{"compound": "tungsten disulfide", "system": "two-dimensional (2D) nanosheet", "method": "SevenNet-l3i5+D3(BJ) (machine-learned potential)", "formation energy [eV/atom]": -0.87}
{"compound": "ordered K0.25Na0.25Li0.5Cl0.5I0.5", "space_group": "R3m", "system": "1 + 1 superlattice", "method": "PET-MAD-S 1.6+D3(BJ) (machine-learned potential)", "formation energy [eV/atom]": -1.89}
{"compound": "ordered Ru2ZnSn0.5Ge0.5", "space_group": "P4/mmm", "system": "3 + 3 superlattice", "method": "PET-OMat-S (machine-learned potential)", "formation energy [eV/atom]": -0.01}
{"compound": "lithium tellurite", "space_group": "Cc", "method": "WC", "remark": "doubtful: it includes the strain energy of another functional's geometry", "formation energy [eV/atom]": -1.60}